formula, space group, system, measured, functional, remark, result
ZnNiSr2, "R3m, no. 160", -, -, r2SCAN+rVV10, -, volume 30.7 Å3/atom
IrMo24Si7, "Im-3, no. 204", Ir at infinite dilution, -, DFT (r2SCAN), -, dopant heat of solution ΔH_sol -0.19 eV; enthalpy of solution of the dopant at saturation 0.49 eV; impurity relaxation volume Ω_rel 3.6 Å³; binding energy E_bind between a dopant atom and a vacancy -0.08 eV
W2VO6, "P4_2/mnm, no. 136", -, -, DFT (r2SCAN), -, volume 10.8 Å3/atom
YIr3Ga2, P6/mmm, (10-11) surface, -, DFT (r2SCAN), -, r²SCAN adsorption energy E_ads of molecularly adsorbed H2O -1.15 eV
Mg6Se5S, "C2/m, no. 12", Sb substitutional on Mg, -, a hydrogen-like model (on r2SCAN's band mass), a hydrogen-like estimate, HSE06 donor charge transition level below the conduction band minimum 0.01 eV
BeCdSe2, "P-4m2, no. 115", -, -, r2SCAN+rVV10, -, E_f -0.76 eV per atom
chalcostibite-type copper antimony diselenide, -, (001) face, CuSbSe2 (Pnma): ionisation energy = 4.88 eV (hydrazine solution-processed film), r2SCAN+rVV10, -, ionisation energy 5.40 eV
Ti2Pd2Pt, Cmcm, (100) surface, -, r2SCAN+rVV10, -, surface energy γ 2.42 J/m²
Ruddlesden-Popper strontium orthotitanate, "I4/mmm, no. 139", -, density = 4.7 g/cm³, DFT (r2SCAN), -, D_calc 5.01 g/cc; E_compound − E_competing phases -11 meV/atom; cohesive energy (E_coh) 6.15 eV per atom
Mg2IrCu3, R-3m, -, -, DFT (PBEsol), -, E_f -0.18 eV per atom
AlY27B53, "P-6m2, no. 187", spin-restricted, -, DFT (r2SCAN), -, D_calc 5.00 g/cc; cohesive energy (E_coh) 6.08 eV per atom; DOS(E_F) 0.29 per eV per atom
ordered In0.5Ga0.5Br2, "P2/c, no. 13", -, -, DD-r2SCANH with spin-orbit coupling, -, minimum direct energy gap less the fundamental gap with the dielectric-dependent hybrid DD-r²SCANH 0.10 eV